First-principles data

| Crystal | Space group | Method | E$_f$ [eV atom⁻¹] |
|---|---|---|---|
| ScHf$_6$N | C2/c | DFT (PBEsol) | -0.51 |
| Si$_2$BP | I2$_1$2$_1$2$_1$ | DFT (r2SCAN) | -0.10 |
| Bi$_5$TiNbWO$_{15}$ | C2 | DFT (r2SCAN) | -2.05 |
| CuAlTeS | I2$_1$2$_1$2$_1$ | r²SCAN+rVV10 | -0.62 |
| TaSi | Cmcm | DFT (r2SCAN) | -0.43 |
| niobium germanium carbide MAX phase | P6$_3$/mmc | DFT (r2SCAN) | -0.60 |
| TaRhSi | Pnma | r²SCAN+rVV10 | -0.90 |
| SrNiIn4 | Cmcm | r²SCAN+rVV10 | -0.40 |